crystal; space group; case; functional; remark; result
(0001) surface of AlN with three fluorine atoms for every four outermost aluminum atoms; -; "C atom (in C3H9Si; bonded to 3 H and Si; one of 3 alike) of reacted SiMe3Cl (split into C3H9Si (on F) and Cl (on Al)), at a coverage of 1.00/nm²"; r2SCAN ΔSCF on r2SCAN+rVV10 geometries; "its lab check passed, but had no case like this; the slab has an unscreened polarization field; the slab's own field lowers the top's lines by roughly 0.55 eV against the substrate's; other products may be lower"; C 1s BE (vs. E_vac of the adsorbate-free surface, one-point calibration to experiment) 289.32 eV
α-cristobalite SiO2(101) with a single-silanol density of 4.9 nm⁻²; -; "reaction O-GaMe2* + iPrOH → O-GaMe(OiPr)* + CH4 (co-reactant's ligand exchange; following O-H* + GaMe3 → O-GaMe2* + CH4; the grafted Ga is bonded to one O and one OH of the surface), 1.63 nm² supercell"; HSE06-D3(BJ)//r2SCAN+rVV10; -; slab ε_LUMO referenced to the vacuum level (after the step, any evolved gas removed) -1.06 eV
amorphous In-Ga-Zn oxide (In:Ga:Zn = 4:1:1); -; "O atom (bonded to 1 In, 1 Ga and 2 Zn; 2.82 Å from the defect) at an O vacancy with one H 3.6 Å away (charge -1; as H on metal; the missing O was bonded to 2 In, 1 Ga and 1 Zn; the metals nearest to the vacant site are Zn at 1.8 Å, In at 1.8 Å, Zn at 2.5 Å, In at 2.7 Å and In at 3.5 Å)"; r²SCAN; "such values missed their lab check; a learned potential made the glass; it may ionize in a larger cell; metals trap two of the electrons, and in HSE06 such forms are almost never as stable as charge +1"; "¹⁷O NMR quadrupolar coupling parameter C_Q 3.52 MHz; EFG tensor asymmetry 0.16"
h-BN; #194; boron-site beryllium next to a nitrogen-on-boron antisite (Be_B–N_B), at the measured lattice, charge +1, Cs symmetry, atom: the defect's Be, with 3 N as neighbours; r²SCAN; -; "on-site force constant along the stiffest axis (all other atoms fixed) 41.4 eV/Å²; self-force constant along the middle principal axis with the rest of the lattice frozen 29.5 eV/Å²; smallest eigenvalue of the on-site force-constant matrix with all other atoms held fixed 4.03 eV/Å²"
NbN; #187; niobium-site gallium (Ga_Nb), rich limits from the elemental reference phases or the onset of spontaneous vacancy formation, neglecting secondary compound phases; r²SCAN; not checked against measurements; "heat of solution of bulk gallium at the Nb-rich limit 4.36 eV; heat of solution of bulk gallium at the N-rich limit 1.70 eV"
clean (110) surface of InP; -; etch step CH3F(g) → CH3 (on 1 P) + F (on 1 In) (CH3F breaking its C-F bond), 1.47 nm² surface cell; transition-state theory on r2SCAN+rVV10; not checked against measurements; "log10 of the rate per vacant site in s⁻¹ for barrier crossing from the gas phase, 1 Torr and 25 °C -1.2; log10 of the rate per vacant site in s⁻¹ for barrier crossing from the gas phase, 1 Torr and 250 °C 0.1; log10 of the rate per vacant site in s⁻¹ for barrier crossing from the gas phase, 1 Torr and 600 °C 1.0; log10 of the rate constant (s⁻¹) from the adsorbed state at 25 °C 1.3; log10 of the rate constant (s⁻¹) from the adsorbed state at 250 °C 5.7; log10 of the rate constant (s⁻¹) from the adsorbed state at 600 °C 8.0"
the reaction HCl* → Cl* + H* on Si-terminated CoSi2(111) precovered with 5.4 N per nm²; -; 1.12 nm² cell; rev-vdW-DF2; "not checked against measurements; the surface itself rearranges; the layer rearranges into a lower form than its reference; an adsorbed state may be short-lived; only a state on top of the layer, and a chemisorbed one may have been missed; may include a further rebuilding of the surface; the layer is metastable"; surface reaction energy ΔE, each adsorbate in its own cell -1.04 eV
cubic BAs; -; boron-site bismuth (Bi_B), minimum-energy configuration at every charge state; DD-r2SCAN; not checked against measurements; "(2+/1+) defect level above the top of the valence band 0.54 eV; rate of change with pressure of E_T − E_V for the (+2/+1) level 1 meV/GPa; d(E_C − E_T)/dp, +2/+1 level -7 meV/GPa"
the sublimation Ga2(C5H10N)2(Me)4(s) → Ga2(C5H10N)2(Me)4(g) (C5H10N has SMILES [NH-]C1CCCC1); -; molecular crystal, space group P21, hypothetical packing copied from the Al analogue; rev-vdW-DF2; this method missed its lab check on differences between like compounds; ΔZPVE (solid → vapor) -3.8 kJ mol⁻¹
an O vacancy near the interface of SiO2 on Si(001); -; 3.1 Å into the amorphous SiO2 from interface 2, at a site bonded to 2 Si; r²SCAN; "one site in one model; one charge is only metastable; the carrier is trapped on other atoms nearby; its rebonding leaves an atom further out short of a bond; the defect moves or rebonds away from this site; not converged with the cell's size; the same calculation in HSE06 missed its lab check"; thermodynamic transition level ε(+2/+1) relative to the Si valence band maximum -0.57 eV
O-site N near the a-Al2O3/a-InGa3Zn2O8 interface; -; distance to interface 1 = 6.3 Å, in a-InGa3Zn2O8, nearest neighbors 1 × Ga, 2 × In, 1 × Zn; HSE06; "one site in one model; its depth differs with its charge; this method missed its lab check"; isotropic N-14 hyperfine coupling constant of the atom with the largest spin density, charge state +2 30.0 MHz
GaP; -; gallium-site rhenium (Re_Ga), total spin moment of 0 μB in the 0 charge state and 1 μB in the -1 charge state; HSE06; such barriers missed their lab check, and real ones can be far lower; ΔE_b for e⁻ capture (Marcus), initial charge state 0 0.12 eV
InGaZnO4; -; O knock-on, layered, Ga/Zn-ordered, axes b < a < c, PKA bonded to 1 Ga and 3 In, 182-atom supercell, 0 K, recoil ~3° off [010], 43° from the closest bond direction, impact parameter 0.2 Å to the O atom 3.3 Å ahead; r2SCAN molecular dynamics; "this method missed its lab check in oxides; may be off, as a trajectory didn't conserve energy well; may depend on the k-points and the cell's size"; "displacement threshold T_d for residual damage of any type 15.0 eV; E_d (Frenkel defect, not necessarily of the primary knock-on atom) 15.0 eV"
In-Ga-Zn oxide (amorphous, 1:3:6 metal atomic ratio); -; "Zn atom (bonded to 4 O; 2.75 Å from the defect) at an O vacancy (charge 0; the missing O was bonded to 1 In, 1 Ga and 2 Zn; nearest metals Zn at 1.6 Å, Zn at 1.7 Å, In at 2.2 Å, Ga at 2.4 Å and Zn at 2.8 Å)"; r²SCAN; "not checked against measurements; a learned potential made the glass; with the core hole its sign may differ"; "initial-state zinc 1s core-electron binding energy minus its mean value in the film without defects 0.40 eV; initial-state Zn 1s core-level shift (CLS) from the same atom's binding energy in the pristine structure 0.08 eV"
Co(acac)2(a) + O(a) = Co(acac)(a) + CH3C(O)2CHC(CH3)O(a) on Co(0001); -; acac: acetylacetonate; rev-vdW-DF2; "this method missed its lab check; only an estimate, as no saddle converged"; activation energy relative to the separately adsorbed reactants 2.49 eV
Nb(110) + 9.8 S/nm² (adsorbed on the bare surface); -; reaction 1/2 S2(g) → S(surface), 0.92 nm² surface cell; RPBE//r2SCAN+rVV10; "r2SCAN+rVV10 missed its lab check; a rebuilt layer, which a real surface needn't reach"; "average ΔE of reaction over the coverage range from zero to the present coverage -2.99 eV; ΔE_r averaged over the coverage interval starting at 6.5 nm⁻² and ending at this coverage -2.21 eV"
Ag substituting for Al at the Σ5 (310)[001] symmetric tilt grain boundary in RhAl with the CsCl structure; -; optimal segregation site, A = 0.84 nm² per solute atom; r²SCAN; -; "distance from the Ag solute to the nearest Rh atom 2.75 Å; distance from the Ag solute to the nearest Al atom 2.86 Å; site volume of the Ag solute from Voronoi tessellation 16.5 Å3"
4H-SiC; P63mc; Ca on Si's site, 4H polytype, charge +1, spin 3/2, on the quasi-cubic site of Si, about Cs symmetry, nucleus: Si with 4 C at 1.86 to 1.89 Å, 1.86 Å from the atom with the most spin, mean of 6 alike; PBEsol on HSE06 geometries; "a state with opposed spins is lower; the ground state is unsure"; local spin population from Voronoi analysis 0.008 electrons
(0001) surface of β-Si3N4 with 6.0 NH2 nm⁻² and 6.0 NH nm⁻²; -; etch step (*N)2(*NH)SiF + HF(g) → (*N)2SiF2···*NH2 (HF adding across the Si-N back bond (to *NH)), 1.50 nm² surface cell; r2SCAN+rVV10; this method missed its lab check on barriers; "reaction barrier with respect to the adsorbed reactant 1.38 eV; transition-state energy vs. reactants at infinite separation 0.56 eV; backward reaction barrier 0.45 eV"
Zr solute at the Σ13 (431)/[-111] symmetrical tilt grain boundary of fcc Cu; -; Cu substitutional site, 1.3 Å off the boundary plane, 1 solute/0.98 nm²; r²SCAN; this method missed its lab check; segregation energy from substitutional solution in bulk copper (negative when the solute is bound) -0.63 eV
In-Ga-Zn oxide (amorphous, 3:1:1 metal atomic ratio); -; "In atom (bonded to 5 O; 3.75 Å from the defect) at interstitial H (charge -1; as H on metal; nearest metals Ga at 1.8 Å, In at 1.9 Å, Zn at 3.0 Å, In at 3.4 Å and In at 3.4 Å)"; r²SCAN; "such values missed their lab check, which had only other elements; a learned potential made the glass; usually not the lowest form at this charge"; "indium-115 quadrupolar coupling C_Q -218 MHz; EFG tensor asymmetry 0.63"
amorphous Ga-Zn-O with Ga:Zn = 2:1; -; "Ga atom (bonded to 5 O; to 4 O without the defect; 3.58 Å from the defect) at an O vacancy (charge +2; the missing O was bonded to 2 Ga and 1 Zn; nearest metals Ga at 1.9 Å, Ga at 2.2 Å, Zn at 2.5 Å, Ga at 3.4 Å and Ga at 3.5 Å)"; r²SCAN; "such values missed their lab check; a learned potential made the glass"; "⁷¹Ga QCC (C_Q) -16.1 MHz; EFG tensor asymmetry 0.75"
fluorinated monoclinic ZrO2(001) surface bearing 7.5 bridging F/nm², after 0.9 O/nm² were each substituted by 2 F; -; 1.07 nm² surface cell; r2SCAN+rVV10; a rebuilt layer, which a real surface needn't reach; "mean Bader charge before modification of surface Zr bonded to 1 F of the added atoms 2.70 e; mean net atomic charge (Bader) after modification, surface Zr with 1 added F neighbours 2.76 e; average length of intact back bonds to F and O before modification, for surface Zr that bonds to 1 added F 2.143 Å; mean bond length of the unbroken Zr–F and Zr–O backbonds after surface modification (surface Zr bound to 1 of the added F atoms) 2.139 Å"
one additional Cl atom incorporated in an amorphous W2C matrix; -; averaged over cells, excluding ZPE; PBEsol on rescaled r2SCAN geometries; "not checked against measurements; the glass itself settled at a saddle, which makes this unsure; for H in metallic glasses such barriers are mostly above the measured ones; a learned potential made the glass"; permeation activation energy (per atom, referenced to gas-phase Cl2) 5.05 eV
[Rh(H2O)6]^3+ + C3H3N2^- <=> [Rh(C3H4N2)(OH)(H2O)4]^2+ + H2O (aqueous); -; ligand, in any protonation state: pyrazole; ωB97M-V/SMD//B3LYP-D4 with 12 explicit outer waters; "this method missed its lab check; the method's mean absolute error on like measurements is 2.5 log units"; "log₁₀ K_bind (25 °C) 19.9; standard Gibbs energy of reaction (Δ_rG°) at 25 °C -113.8 kJ mol⁻¹"
cubic zinc-blende ZnO with Sc substituted on 12.5% of the cation sites and 6.25% of the cation sites left vacant for charge compensation; -; cell and ions relaxed to zero stress, single Zn39Sc6O48 SQS cell; LDA; -; a 4.484 Å
HfZrO4; #7; hafnium-site zinc (Zn_Hf), total spin moment of 1 μB in the -1 charge state and 0 μB in the -2 charge state; DD-r2SCAN; "one charge is never the lowest (negative U); the host also self-traps holes; such values missed their lab check"; "vertical optical emission energy, defect to valence band, charge -2 before capture 0.28 eV; vertical valence-band-to-defect transition energy, initial charge -1 2.92 eV"
Al2O3 layer on the 4H-SiC(0001) surface; -; "O atom (bonded to 3 Al at 1.79 to 1.80 Å; 2.0 Å from the defect's centre; 3.0 Å into the amorphous Al2O3 from the interface at the Si face (0001) of 4H-SiC) at interstitial H (charge -1; 2.9 Å into the amorphous Al2O3 from the interface at the Si face (0001) of 4H-SiC) in a stack"; HSE06 ΔSCF; "atoms' shifts narrowly missed their lab check; one small model of the interface; includes a wider rearrangement of the stack"; O 1s core-level shift relative to the same atom in the defect-free structure -1.65 eV
Si(100)-(2×1) surface made up of H–Si–Si–NH2 dimers with all NH2 groups on one side of the row; -; "band of the torsion of CH3 bonded to C (mixed with the motion of the slab's own bonds; one mode per cell) at the reacting site after the step N-H* + Hf(NEtMe)4 → N-Hf(NEtMe)3* + HNEtMe, cell area 1.2 nm²"; rev-vdW-DF2; "the product may have lower forms; less sure, as it couples to atoms that were held"; ν̃_harm 301 cm^-1
amorphous Ga-Zn-O with Ga:Zn = 1:2; -; "O atom (bonded to 2 Ga and 2 Zn; to 1 Ga and 3 Zn without the defect; 3.72 Å from the defect) at an O vacancy (charge +2; the missing O was bonded to 1 Ga and 3 Zn; nearest metals Zn at 2.1 Å, Zn at 2.3 Å, Zn at 2.5 Å, Ga at 3.1 Å and Zn at 3.3 Å)"; r²SCAN; "not checked against measurements; a learned potential made the glass; includes a lasting rearrangement of the glass; without the cell's charged background, about 0.2 eV higher per unit of positive charge; with the core hole its sign may differ"; "initial-state oxygen 1s core-electron binding energy minus its mean value in the film without defects 0.06 eV; initial-state O 1s core-level shift (CLS) from the same atom's binding energy in the pristine structure 0.02 eV"
MgZnO2 (space group 26, Pmc2₁) with an Ce concentration of 6.6×10²⁰ cm⁻³ on Mg sites (3.12% of them); -; atomically ordered alloy, neutral dopants on a regular lattice, r2SCAN cell of the dopant-free crystal, SOC off; TASK on r2SCAN geometries; not checked against measurements; Fermi level position above the CBM 0.656 eV
otherwise H-terminated Si(001)-(2×1); -; reaction CH3* + H* → CH4(g) (recombinative desorption) at facing atoms of two dimer rows (Si-CH3 and Ge-H), 2.36 nm² supercell; rev-vdW-DF2//r2SCAN+rVV10; not checked against measurements; "E(separated products) − E(initial state) 1.82 eV; reaction energy with the products still adsorbed 1.67 eV; volatile by-product desorption energy 0.15 eV"